1. α-Cr2Ti, Co atom occupying a Ti lattice site (Co(Ti)), 1 of 8 replaced: DFT (PBEsol) substitutional energy 1.71 eV
2. Sc5S7 (space group C2/m, #12), neutral Sc vacancy (V(Sc)) (site 1 of 3), 36-atom cell, Sc-rich growth conditions: DFT (PBEsol) E_form 4.42 eV